Computed values

optB88-vdW run on mercury zinc sulfide (HgZnS2) (space group No. 156) finished: enthalpy of formation = -0.8 eV atom⁻¹